We ran optB88-vdW on C15 ZrFe2 in Fd-3m (-2.25% uniaxial strain along [110], other dimensions held) and found that its net magnetic moment is 0.9 μB/atom. As measured, unstrained ZrFe2 (cubic Laves, Fd-3m) has a saturation moment per atom of 1.04 μB (polycrystal, 4.2 K, saturation magnetization).
When tetragonal MnTiPb2O6 in P4/mmm, tetragonal (under uniaxial strain of -2.4% in the [110] direction) is calculated with DFT-LDA, the mean transverse strain is 0.697 %.
We ran GGA-PBEsol on monoclinic CrAgO2 in C2/m, monoclinic (-2% (100) biaxial strain) and found that its net magnetic moment is 0.0 μB/atom.
We ran PBE+D3(BJ) on BiSbSTe2 in Cm (+0.8% biaxial strain in the (100) plane) and found that its lattice constant a is 19.43 Å, its lattice constant b is 4.227 Å, its lattice constant c is 7.333 Å, its density is 6.876 g/cm³, its mean distance to the nearest neighbour is 2.922 Å and its shortest distance from S to its first shell of neighbours is 2.709 Å.
When Zr3Ta3Pb4 in Amm2 is calculated with GGA-PBE, the volume is 22 Å³/atom.
We ran GGA-PBE on monoclinic Ni3Pd3Co2Ge8 in Pm, monoclinic and found that its volume is 15 Å³/atom.
When tetragonal BiMnNa in P4/nmm, tetragonal is calculated with vdW-DF-cx, the net magnetic moment is 0.0 μB/atom.
When rhombohedral ordered InGa0.5Al0.5S3 in R3, rhombohedral is calculated with MACE-MPA-0 (machine-learned potential) (remark: without LO-TO splitting), the highest zone-center phonon frequency is 331 cm-1.